Computed values

crystal	system	method	remark	result
amorphous HfO2 with 6.7 OH/nm²	reaction O-H* + HfCl4 → O-HfCl3* + HCl at a full inhibitor layer of FC6H4NH2 (bound by FC6H4NH2 + OH* → C6H5NF* + H2O; 3.3 per nm²), less one molecule per cell,, 1.19 nm² slab cell, gas phase at 10 Pa	transition-state theory on ωB97M-V//r2SCAN+rVV10	not checked against measurements; one patch of a glass that a learned potential made; with estimated vibrations	base-10 logarithm of the per-site net rate in s⁻¹ at 150 °C, assuming no competing reactions -7.8; base-10 logarithm of the per-site net rate in s⁻¹ at 250 °C, assuming no competing reactions -3.8; base-10 logarithm of the per-site net rate in s⁻¹ at 350 °C, assuming no competing reactions -1.1
amorphous SiO2 with 4.1 OH/nm²	reaction [C8H17O3P]H* + Hf(NMe2)4 → [C8H17O3P]Hf(NMe2)3* + HNMe2 (Hf(NMe2)4 = tetrakis(dimethylamido)hafnium) at a full inhibitor layer of octylphosphonic acid (bound by OctPO3H2 + OH* → PC8H18O3* + H2O; 4.1 per nm²), 1.45 nm² slab cell, gas phase at 10 Pa	transition-state theory on r2SCAN+rVV10	not checked against measurements; a product has no bond to the surface, and might desorb; one patch of a glass that a learned potential made; other bonds change too; the slab has a lower form; with estimated vibrations	base-10 logarithm of the per-site net rate in s⁻¹ at 150 °C, assuming no competing reactions -19.1; base-10 logarithm of the per-site net rate in s⁻¹ at 250 °C, assuming no competing reactions -16.5; base-10 logarithm of the per-site net rate in s⁻¹ at 350 °C, assuming no competing reactions -14.7
clean Cu(111) surface	reaction C3H7O* → C3H7* + O* at a full inhibitor layer of isopropanol (bound by iPrOH → C3H7O* + ½ H2; 3.4 per nm²), surface cell area 1.48 nm²	rev-vdW-DF2//r2SCAN+rVV10	r2SCAN+rVV10 missed its lab check on layers' densities and losses; the products may lie far above their lowest places	reaction energy ΔE, products in the adsorbed state 1.41 eV
TiN(111) covered by a complete O layer continuing the N sublattice, with H on one third of the O atoms	reaction O-H* + Hf(MeCp)2Me(OMe) → O-Hf(MeCp)2Me* + MeOH (Hf(MeCp)2Me(OMe) = methoxo(methyl)bis(methylcyclopentadienyl)hafnium), 1.62 nm² slab cell, gas phase at 10 Pa	transition-state theory on r2SCAN+rVV10	this method missed its lab check on sticking probabilities; the saddle may be that of another motion; with estimated vibrations	base-10 logarithm of the per-site net rate in s⁻¹ at 150 °C, assuming no competing reactions -11.9; base-10 logarithm of the per-site net rate in s⁻¹ at 250 °C, assuming no competing reactions -10.3; base-10 logarithm of the per-site net rate in s⁻¹ at 350 °C, assuming no competing reactions -9.3; base-10 logarithm of the per-site net rate in s⁻¹ at 450 °C, assuming no competing reactions -8.5
bare Ru(0001)	reaction Cu(hfac)2 → Cu(hfac)* + hfac* (Cu(hfac)2 = bis(hexafluoroacetylacetonato)copper) at a full inhibitor layer of (dimethylamino)trimethylsilane (bound by SiMe3(NMe2) → SiC5H14N* + ½ H2; 1.9 per nm²), less one molecule per cell,, 1.57 nm² cell	optB88-vdW//r2SCAN+rVV10	not checked against measurements; from a constrained structure, not a true saddle	apparent activation energy relative to the separated reactants -4.11 eV; ΔE_TS, inhibited minus uninhibited surface, each at its best site -0.28 eV
clean W(110) surface	tetrakis(dimethylamido)hafnium adsorbed on a full inhibitor layer of 1-hexene (bound by BuCHCH2 → C6H11* + ½ H2; 3.4 per nm²), less one molecule per cell,, 1.48 nm² slab cell, gas phase at 10 Pa	transition-state theory on optB88-vdW//r2SCAN+rVV10	not checked against measurements; with estimated vibrations	log₁₀ of the equilibrium fractional surface coverage of the undissociated molecule at 250 °C, reactions excluded -5.0
β-Si3N4(0001) with 6.0 OH and 6.0 NH per nm², carrying the product of O-H* + Ru(acac)2(CO)2 → O-Ru(acac)(CO)2* + Hacac	H2 adsorbed, 1.50 nm² slab cell, gas phase at 10 Pa	transition-state theory on r2SCAN+rVV10	not checked against measurements; the precursor's own reaction is doubtful; the slab has a lower form	log₁₀ of the equilibrium fractional surface coverage of the undissociated molecule at 250 °C, reactions excluded -7.6